First-principles data

low-density non-crystalline InGaZnO₄ (mass density 5.53 g/cm³), O atom (bonded to 2 Ga and 1 Zn; to 1 In, 2 Ga and 1 Zn without the defect; 2.53 Å from the defect) at interstitial H (charge -1; as a hydroxyl; nearest metals Zn at 2.4 Å, Ga at 2.5 Å, In at 2.5 Å, In at 2.8 Å and Ga at 3.2 Å) by HSE06 on r2SCAN geometries (remark: such values missed their lab check; a learned potential made the glass; metals trap two of the electrons, and in HSE06 such forms are almost never as stable as charge +1; includes a lasting rearrangement of the glass) -> ¹⁷O quadrupolar coupling constant C_Q 5.38 MHz
wurtzite GaN with Zn on 4.17% of the cation sites and Si on 4.17% of the cation sites, stress-free, one quasi-random Ga44Zn2Si2N48 cell, lowest unconstrained path found for polarization reversal in 48 formula units by r2SCAN+rVV10 -> volume per cation site (TS) 23.01 Å3, c/a ratio in the transition-state geometry 1.647, computed bandgap energy (at the transition state) 2.1 eV
an adlayer of C2H4 on Al/Rh-terminated RhAl(110), 1.01 nm² cell by rev-vdW-DF2 (remark: not checked against measurements) -> mean adsorption energy per adsorbate at 1.0 per nm² (negative values mean binding) -1.10 eV, mean adsorption energy per adsorbate at 2.0 per nm² (negative values mean binding) -1.11 eV, mean adsorption energy per adsorbate at 3.0 per nm² (negative values mean binding) -1.04 eV, mean adsorption energy per adsorbate at 4.0 per nm² (negative values mean binding) -0.98 eV, mean adsorption energy per adsorbate at 4.9 per nm² (negative values mean binding) -0.88 eV, mean adsorption energy per adsorbate at 5.9 per nm² (negative values mean binding) -0.84 eV
Co(CH₂CHCH₂)(CO)₃(ads) → Co(CH₂CHCH₂)(CO)₂(ads) + CO(ads) on mixed-terminated (Co/Si) CoSi(100) by harmonic transition-state theory on optB88-vdW//rev-vdW-DF2 (remark: the same calculation in rev-vdW-DF2 missed its lab check on barriers) -> log10(k_f/s⁻¹) at 200 °C 10.9, log10(k_f/s⁻¹) at 300 °C 11.4, log10(k_f/s⁻¹) at 400 °C 11.7, log10 of the reverse rate constant in s⁻¹ at 300 °C, per site at unit coverages -6.8, log10 of the reactive sticking coefficient at 300 °C 0.0
wz-GaN with a cation-site Gd concentration of 8.33%, (0001) film at -1% biaxial strain, one quasi-random Ga44Gd4N48 cell, lowest unconstrained path found for polarization reversal in 48 formula units by HSE06 on r2SCAN+rVV10 geometries (remark: not checked against measurements) -> ferroelectric switching barrier 93.1 meV per formula unit
OsSi [Pm-3m] by RPBE (remark: not checked against measurements) -> squared Drude plasma energy 38.4 eV²
diamond cubic Si [Fd-3m, cubic], Fe-Al pair (Feᵢ–Al_{Si}), charge +1, spin 2, about Cs symmetry, nucleus: Si with 3 Si at 2.35 to 2.40 Å, 1 Al at 2.51 Å and 1 Fe at 2.61 Å, 2.61 Å from the atom with the most spin, mean of 2 alike by r2SCAN on HSE06 geometries (remark: the isotropic part lacks core polarization) -> ²⁹Si Fermi contact term -10.7 MHz, ²⁹Si dipolar hyperfine coupling T (A∥ = a_iso + 2T) -3.41 MHz
NiSi(010) surface step SiI₂(ad) → SiI(ad) + I(ad) (Ni/Si-terminated, cell edges b < a < c) by harmonic transition-state theory on optB88-vdW//rev-vdW-DF2 (remark: the same calculation in rev-vdW-DF2 missed its lab check on barriers) -> log10(k_f/s⁻¹) at 200 °C 10.3, log10(k_f/s⁻¹) at 300 °C 10.8, log10(k_f/s⁻¹) at 400 °C 11.1, log10 of the reverse rate constant in s⁻¹ at 300 °C, per site at unit coverages 8.6, log10 of the reactive sticking coefficient at 300 °C 0.0
gas-phase oxidative addition Rh(acac) + N2H4 → Rh(acac)(NH2)2, acac: acetylacetonate by PBE0-D3(BJ)//ωB97X-D3(BJ) (remark: the same calculation in ωB97M-V missed its lab check on activation energies; a ground state's spin is unsure) -> activation enthalpy at 298 K relative to the separated reactants on the triplet surface 2.5 kJ/mol
freestanding ZrO₂ membrane with (011) faces and 8 cation layers, derived from the monoclinic P21/c polymorph, with 5 H2O taken up on each face per 38 Å² cell by one-shot HSE06 on r2SCAN+rVV10 orbitals and geometries (remark: this method missed its lab check; some molecules are loosely bound and turn easily; sensitive to the arrangement of H; the k-mesh can miss a band edge) -> mean bulk-based ionization potential (IP) of the top and bottom surfaces 6.58 eV
gaseous NbI5, name: niobium pentaiodide by ωB97M-V//ωB97X-D3(BJ) (remark: not checked against measurements; includes a large, rough spin-orbit shift) -> vertical IE 8.70 eV
gas-phase reaction Sn(allyl)Me3 → SnMe3 + allyl by a collision-limit estimate on r2SCAN-D4//PBE0-D3(BJ) (remark: not checked against measurements) -> upper-limit estimate of log10(k_∞ / s⁻¹) at T = 200 °C -3.3, upper-limit estimate of log10(k_∞ / s⁻¹) at T = 300 °C 0.5, upper-limit estimate of log10(k_∞ / s⁻¹) at T = 400 °C 3.2
amorphous Si3N4 with 4.3 NH2 and 4.3 NH per nm², inhibitor layer of trimethoxy(phenyl)silane (bound by SiPh(OMe)3 + H* → SiC8H11O2* + CH4O), 1.16 nm² cell by r2SCAN+rVV10 (remark: this method missed its lab check on layers' densities and losses; one patch of a glass that a learned potential made; the slab has a lower form; this layer may not form) -> reaction energy per newly adsorbed molecule as the surface density rises from 0 to 0.9 molecules/nm² -0.44 eV, reaction energy per newly adsorbed molecule as the surface density rises from 0.9 to 1.7 molecules/nm² -0.34 eV, reaction energy per newly adsorbed molecule as the surface density rises from 1.7 to 2.6 molecules/nm² 0.46 eV
hydroxylated α-Al₂O₃(0001) termination with 15.3 μ-OH/nm², C atom (bonded to 2 O and C) of intact adsorbed CF3COOH, coverage 0.73 per nm² by r2SCAN ΔSCF on r2SCAN+rVV10 geometries (remark: not checked against measurements; partly dissociated, with a bond stretched by over 18%; less sure, as electrons probably drifted into a level that the hole pulls down) -> ΔBE(C 1s) vs. C bonded to 2 O and C in CF₃COOH(g) -2.79 eV, final-state contribution to the C 1s core-level shift relative to C bonded to 2 O and C in gas-phase CF₃COOH -1.28 eV
splitting of surface-bound ZnCl into adsorbed zinc and chlorine atoms on Cu(111) by RPBE//rev-vdW-DF2 -> E_a from the adsorbed reactant 0.61 eV
N vacancy close to the GaN(0001)/Al₂O₃ interface, 1.5 Å into the GaN from interface 1, the Ga face, (0001), of GaN against Al2O3 by TASK (remark: one site in one model; a metastable level in HSE06; the same calculation in HSE06 missed its lab check) -> 0/-1 trap level above the GaN valence band edge 2.29 eV